DFT results

When H diffusion along the Σ5(210)[001] symmetric tilt GB in bcc Mo is calculated with RPBE (remark: the same calculation in r2SCAN missed its lab check), the Q along [001] (formation + migration) is 0.27 eV, the Q along [1-20] (formation + migration) is 0.71 eV, the change in diffusion activation energy from bulk to boundary (direction of lowest activation energy) is 0.11 eV and the lowest grain-boundary diffusion activation energy relative to bulk, including the segregation energy is -0.72 eV.
When Si diffusion in bulk hcp Ru is calculated with r2SCAN (remark: this method missed its lab check), the diffusion activation energy Q, including any defect formation is 4.32 eV.
We ran PBEsol on grain-boundary diffusion of W in the fcc Rh Σ5 (001) twist boundary (remark: the same calculation in r2SCAN missed its lab check) and found that its Q along [310] (formation + migration) is 2.48 eV, its Q along [-130] (formation + migration) is 2.45 eV, its change in diffusion activation energy from bulk to boundary (direction of lowest activation energy) is -1.99 eV and its lowest grain-boundary diffusion activation energy relative to bulk, including the segregation energy is -2.17 eV.
We ran RPBE on grain-boundary diffusion of Ga along the Σ11 (113)[1-10] symmetric tilt boundary of fcc Cu (remark: the same calculation in r2SCAN missed its lab check) and found that its Q along [1-10] (formation + migration) is 1.08 eV, its Q along [33-2] (formation + migration) is 1.49 eV, its change in diffusion activation energy from bulk to boundary (direction of lowest activation energy) is -0.53 eV and its lowest grain-boundary diffusion activation energy relative to bulk, including the segregation energy is -0.61 eV.
When Si diffusion along the fcc Ir Σ3[1-10](112) STGB is calculated with RPBE (remark: the same calculation in r2SCAN missed its lab check), the Q along [1-10] (formation + migration) is 2.10 eV and the Q along [11-1] (formation + migration) is 2.57 eV.
We ran PBEsol on Zr diffusion along the coincidence interface of Cu(111) with Ru(0001) (matched at 13:12 surface cells, rotated by 16.1°, Ru strained by -2.7% and -2.7%) (remark: the same calculation in r2SCAN missed its lab check; an idealized interface) and found that its Q along [-101] (formation + migration) is 1.72 eV, its Q along [1-21] (formation + migration) is 1.72 eV, its change in diffusion activation energy from bulk to boundary (direction of lowest activation energy) is 0.05 eV and its lowest grain-boundary diffusion activation energy relative to bulk, including the segregation energy is -1.00 eV.
We ran RPBE on W diffusion along the coincident-site Mo(110)/Si<sub>3</sub>N<sub>4</sub>(0001) heterointerface (β-Si<sub>3</sub>N<sub>4</sub>) (15:2 supercell match, relative rotation 19.5°, with the strain (3.6% and 1.5%) applied to Si<sub>3</sub>N<sub>4</sub>) (remark: the same calculation in r2SCAN missed its lab check; an idealized interface) and found that its Q along [-111] (formation + migration) is 3.69 eV, its Q along [1-12] (formation + migration) is 3.69 eV, its change in diffusion activation energy from bulk to boundary (direction of lowest activation energy) is -0.52 eV and its lowest grain-boundary diffusion activation energy relative to bulk, including the segregation energy is -0.55 eV.
When O diffusion along the bcc-W Σ13 (431)[-111] symmetrical tilt grain boundary is calculated with r2SCAN (remark: this method missed its lab check), the Q along [-111] (formation + migration) is 0.89 eV, the Q along [2-57] (formation + migration) is 1.68 eV, the change in diffusion activation energy from bulk to boundary (direction of lowest activation energy) is 0.72 eV and the lowest grain-boundary diffusion activation energy relative to bulk, including the segregation energy is -2.35 eV.